We ran r²SCAN on O diffusion along the Σ5(310)[001] STGB in fcc Cu (remark: this method missed its lab check) and found that its total activation energy for diffusion along [001] is 0.36 eV, its total activation energy for diffusion along [1-30] is 0.77 eV, its activation energy in the easiest direction minus the bulk value is -0.24 eV and its ΔQ + E_seg for the direction of lowest activation energy, with ΔQ = Qgb − Q_bulk is -1.30 eV.